## amorphous SiO2 with 4.1 × 10¹⁴ OH groups/cm², reaction O-H* + O-SiMe(OMe)2* → (O)2SiMe(OMe)* + MeOH (later ligand exchange; following O-H* + SiMe(OMe)3 → O-SiMe(OMe)2* + MeOH; the grafted Si is bonded to one O of the surface), simulation box cross-sectional area: 1.45 nm2
HSE06-D3(BJ)//r²SCAN+rVV10 with a CCSD(T) cluster correction results
remark: r2SCAN+rVV10 missed its lab check on barriers; one patch of a glass that a learned potential made
activation energy: 1.42 eV
backward activation energy from the adsorbed product complex: 1.08 eV

## clean Ge(111)-2×2 adatom surface, reaction GeCl4(g) → GeCl3* + Cl* (dissociative adsorption; GeCl3 goes to the Ge rest atom and Cl to the Ge adatom) at an adatom and the nearest rest atom (bare Ge and bare Ge), slab model with a 1.66 nm² lateral cell
HSE06-D3(BJ)//r²SCAN+rVV10 results
remark: r2SCAN+rVV10 missed its lab check on barriers; the saddle may be that of another motion
energy barrier measured from the adsorbed state: 0.02 eV
transition-state energy relative to the separated reactants: -0.72 eV
reverse barrier: 1.57 eV
overall energy barrier (largest rise from any state to a later one): 0.02 eV

## H-terminated Si(110) (one H per surface Si atom), etch step (*Si)(*SiH)2Si(NH2) + HCl(g) → (*Si)(*SiH)SiCl(NH2) + *SiH2 (HCl breaking the Si-Si chain bond), simulation box with 1.25 nm² in-plane area
RPBE//r²SCAN+rVV10 results
remark: r2SCAN+rVV10 missed its lab check on barriers
activation energy E_a with respect to the adsorbed reactant state: 1.84 eV
transition-state energy relative to the separated reactants: 1.68 eV
reverse barrier: 0.33 eV